InAlP₂ (P4̄m2, tetragonal), silicon substitutional on phosphorus (Si_P) | r²SCAN | nearest-neighbor Si-Al distance (charge state +1): 2.44 Å | Δr(Si) from the lattice site, q = +1: 0.18 Å